Simulation summary

gaseous WBr, name: tungsten monobromide / binary-encounter-Bethe (BEB) theory on Hartree-Fock orbitals with an ωB97M-V threshold (remark: not checked against measurements; its ionization threshold is unsure) / total electron ionization cross section at 8 eV 0.00772 Å² / total electron ionization cross section at 10 eV 0.577 Å² / total electron ionization cross section at 12 eV 1.59 Å²
CuO (111) surface, no adsorbates, reaction Cu* + 2 HCl(g) + NH3(g) → Cu vacancy holding 2 H + CuCl2(NH3)(g) at a top Cu atom (originally bonded to 3 O), 1.39 nm² cell / r²SCAN+rVV10 (remark: not checked against measurements; another spin state is close in energy; r2SCAN+rVV10 distorts this crystal's cell) / net reaction energy per atom removed -1.56 eV
bilayer of GaSe-type GaInS2 (S-In-Ga-S from the bottom) on GaSe-type GaInS2 (S-Ga-In-S from the bottom) in AbbA BaaB stacking, sites lettered from the bottom, anions in capitals / r²SCAN+rVV10 (remark: not checked against measurements) / interlayer distance between facing atomic planes 3.095 angstrom / in-plane rigid-layer mode frequency 14.7 cm-1 / interlayer breathing mode frequency in the rigid-layer approximation 28.8 cm-1
gaseous CoFCl2, name: dichlorofluorocobalt / binary-encounter-Bethe (BEB) theory on G0W0 levels//ωB97X-D3(BJ) (remark: not checked against measurements) / total electron ionization cross section at 200 eV 8.84 Å² / total electron ionization cross section at 500 eV 5.60 Å² / total electron ionization cross section at 1000 eV 3.52 Å²
isolated slab with 4 metal-atom layers built from bulk ferroelectric Pca21 HfO2 in the (001) orientation, polar axis c, 1×2 cell, with 1 × (O²⁻ added on the positive face and O²⁻ taken off on the negative face) per 52 Å² cell / r²SCAN+rVV10 (remark: not checked against measurements; it may have no barrier to the lower form; only metastable; the k-mesh can miss a band edge) / ionization energy at the positive polar face 6.54 eV / IP on the negative side of the polarization 7.42 eV / electron affinity of the positive polar surface 3.13 eV / electron affinity χ of the negatively poled surface 4.01 eV / computed band gap (counting any surface states) 3.41 eV
chlorine-passivated Si(100)-2×1 surface with a single Cl on every dimer atom, C atom (bonded to 2 H, and to Cl and Si of the surface) of intact adsorbed CH2, coverage 0.85 per nm² / HSE06 ΔSCF on r²SCAN+rVV10 geometries (remark: not checked against measurements; at best metastable, as a reacted form is lower; less sure, as electrons probably drifted into a level that the hole pulls down) / shift in C 1s core ionisation energy relative to carbon attached to 4 H in CH4 gas 0.34 eV
ZrO2:(Ca,W) in the polar Pca2₁ phase, on 3.12% and 3.12% of cation sites respectively, stress-free, one quasi-random Zr30CaWO64 cell / DFT (LDA) (remark: not checked against measurements) / a 5.214 angstrom / b-axis lattice constant 5.019 angstrom / unit-cell edge c 5.036 angstrom
aqueous species [Ti(NH3)(H2O)6]^4+, capped trigonal prismatic, singlet / B3LYP-D4/C-PCM with no outer waters / largest harmonic wavenumber 3763 cm-1
FeSi2 in P4/mmm, tetragonal, randomly distributed substitutional Si on Fe sites, 6.2 per 100 lattice sites, or 19% of the Fe sites, begun with parallel moments, atoms at rest, averaged over directions, two spin channels in parallel / r²SCAN + Kubo-Greenwood on PBEsol geometries (remark: spin mixing could raise it; the true value may be far higher, owing to localization; the host has few or slow carriers, so it may be off severalfold; some moments ended antiparallel, which may not be the lowest order; a cell changed shape, which a film might not allow; this functional tends to overestimate metals' moments) / ρ_res 339 uOhm cm / specific residual resistivity of the defects ρ_0/c 54 μΩ cm per % of sites
non-crystalline In–Ga–Zn oxide with [In]:[Ga]:[Zn] = 5:1:3, Zn atom (bonded to 5 O; to 4 O without the defect; 2.74 Å from the defect) at interstitial H (charge +1; as a hydroxyl; nearest metals In at 2.5 Å, In at 2.6 Å, Zn at 2.6 Å, In at 2.7 Å and Zn at 2.7 Å) / HSE06 on r²SCAN geometries (remark: such values missed their lab check; a learned potential made the glass) / ⁶⁷Zn NQCC (C_Q) 24.1 MHz
reaction Ni(dmap)* → Ni* + dmap* on Al-terminated NiAl(100), dmap: 1-dimethylamino-2-propoxide / optB88-vdW//rev-vdW-DF2 (remark: the same calculation in rev-vdW-DF2 missed its lab check) / activation barrier relative to the adsorbed reactant 0.62 eV
Co in Fm-3m, cubic, atomic F_ads on the (111) face, unreconstructed, with the B step (close-packed, with a triangular microfacet), on the vicinal (332) surface with terraces 11.3 Å wide, one F per 7.3 Å of step, with F in the terrace's middle, in an fcc hollow, bonded to 3 Co of the terrace / RPBE on rescaled PBEsol geometries / magnetic moment on the F atom 0.1 μ_B
the reaction Ru(CH2CHCHCH2)(CO)3* → Ru(CH2CHCHCH)(CO)3* + H* on Ru(0001) precovered with 10.1 O per nm², 1.59 nm² cell / r²SCAN+rVV10//rev-vdW-DF2 (remark: the same calculation in rev-vdW-DF2 missed its lab check on clean surfaces' barriers; a ligand is bound by another atom than usual) / activation barrier relative to the adsorbed reactant 0.99 eV
(CH3)2NNH2* → CH3N(CH2)NH2* + H* on Rh(111) at an hfac precoverage of 1.3 nm⁻², 1.57 nm² cell, hfac: hexafluoroacetylacetonate / rev-vdW-DF2 (remark: this method missed its lab check on clean surfaces' barriers) / activation barrier relative to the adsorbed reactant 0.68 eV
a-InZnO (In:Zn = 1:2), Zn atom (bonded to 4 O; 3.83 Å from the defect) at an O vacancy holding two H (charge 0; as two H on metals; the missing O was bonded to 1 In and 3 Zn; nearest metals Zn at 1.8 Å, In at 1.8 Å, Zn at 2.2 Å, Zn at 2.7 Å and In at 3.2 Å) / DFT (r2SCAN) (remark: such values missed their lab check; a learned potential made the glass) / ⁶⁷Zn NQCC (C_Q) -15.0 MHz / quadrupolar asymmetry 0.14
the reaction H2O* → OH* + H* on Mo(110) precovered with 1.7 C6H6 per nm², 1.75 nm² cell / harmonic transition-state theory on optB88-vdW//rev-vdW-DF2 (remark: the same calculation in rev-vdW-DF2 missed its lab check on clean surfaces' barriers) / log10 k_f(200 °C) in s⁻¹ 9.5 / log10 k_f(300 °C) in s⁻¹ 10.0 / log10 k_f(400 °C) in s⁻¹ 10.4 / log10(k_rev/s⁻¹) at 300 °C, per site at unit coverages -2.0